First-principles data

VGe2 (P6222), (11-20) surface, 6.3 Å film by GGA-PBEsol => γ<sub>surf</sub> 1.55 J/m2
FePd<sub>3</sub>(11-20) slab (#166), film thickness 6.8 Å by r²SCAN+rVV10 => γ<sub>surf</sub> 2.15 J/m2
AgCu5 (Cmmm), (010) surface, 5.5 Å film by HISS (remark: doubtful: it includes the strain energy of another functional's geometry) => γ<sub>surf</sub> 1.46 J/m2
Y<sub>5</sub>Te(110) slab (#123), film thickness 8.0 Å by LDA (remark: doubtful: it includes the strain energy of another functional's geometry) => γ<sub>surf</sub> 1.01 J/m2